Computed values

Crystal, Symmetry, System, Theory, Remark, Result
IrLi2CuH6, P-3m1, -, SevenNet-0 (machine-learned potential), without LO-TO splitting, highest phonon wavenumber at q = 0 (without LO–TO splitting) 2045 cm⁻¹
Pt8Hf, I4/mmm, -, GFN1-xTB (tight binding), -, Hill shear modulus 18.94 GPa; E_VRH 54.54 GPa; elastic stiffness c11 197.6 GPa; elastic stiffness c12 127.6 GPa; elastic stiffness c13 136.5 GPa; elastic stiffness c33 171.8 GPa
C34H30N4S2, P-1, at 2 GPa, revM06, "doubtful: the step to a band edge, which was taken from another method's bands, may not hold here", "theoretical direct gap E_g,dir 2.531 eV"
Al2GaIn2P5, I-4m2, -, MACE-MPA-0 (machine-learned potential), -, elastic stiffness c44 50.19 GPa; isotropic Poisson ratio (VRH) 0.298; empirical-model Hv 5.841 GPa; v_L (polycrystal) 6.059 km s⁻¹; transverse elastic wave velocity in the polycrystal 3.248 km s⁻¹; elastic Debye temperature θ_D 379.6 K